DFT results

Calculations on BaLu₂ZnO₅ (space group Pnma, #62) with HSE yield a calculated least direct gap of 4.65 eV. Calculations on MgCoAl₅ (space group P4/mmm, #123) with r²SCAN yield a shear modulus of 54 GPa and a Young's modulus of 137 GPa. With r²SCAN, we obtain for Ca4FeCo(CN)4 (space group C2/m) a density of 3.12 g/cm³, a cohesive energy of 5.34 eV/atom and a states at Fermi level of 0.091 per eV per atom. With r²SCAN+rVV10, we obtain for RbRu2P2 (space group I4/mmm) a formation energy of -0.71 eV/atom. With r²SCAN+rVV10, we obtain for SiAs₂O₅ (space group P-42₁m, #113) a calculated excess of a free layer's least direct gap over its band gap of 0.00 eV, a depth of a free layer's highest filled level below the vacuum's of 6.57 eV, a step in the vacuum level across a free layer of 0.00 eV, a calculated excess of a free layer's band gap over the crystal's of 0.86 eV and a net moment of a free layer of 0 μB per nm². Calculations on LiAlTe2 (space group I-42d) with HSE yield a volume of 30.0 Å³/atom. With r²SCAN+rVV10, we obtain for KTl₂PdCl₅ (space group Imm2, #44) a largest atomic moment of 1.00 μB, a magnetisation of 0.00 T and a lead of parallel spins over the best other order of -97.8 meV per magnetic atom. With r²SCAN, we obtain for CsFe2(PO4)2 (space group I-42m) a volume of 19.9 Å³/atom. With GGA-PBE, we obtain for ScTiBe₄ (space group F-43m, #216) a density of 2.98 g/cm³, an energy above competing phases of 87 meV/atom, a cohesive energy of 4.14 eV/atom and a states at Fermi level of 0.89 per eV per atom. Calculations on Ba₄Nb₅O₁₁ (space group P4/mmm, #123) with r²SCAN yield a net magnetic moment of 0.00 μB/atom. With r²SCAN, we obtain for MnFe₃B (space group Cmcm, #63) a largest atomic moment of 3.14 μB, a magnetisation of 2.26 T, a size of the spin polarisation at Fermi level of 41 % and a lead of parallel spins over the best other order of 36 meV per magnetic atom. Calculations on cubic K₂PdBr₆ (start: r²SCAN) with G0W0@r²SCAN yield a least direct gap by G0W0 from r2SCAN of 2.04 eV and an excess of the least direct gap over the band gap by G0W0 from r2SCAN of 0.02 eV.